Calculated properties

## NV⁻ defect with cap-site Si and back-site Si in diamond strained by (0%, 0%, −1%) at 1% ¹³C and 10% ²⁹Si abundance
VASP (HSE06) and PyCCE results
a_iso(¹³C) at C1: 124 MHz
nuclear spin memories per defect: 0.462
inhomogeneous dephasing time T2*: 2.40 µs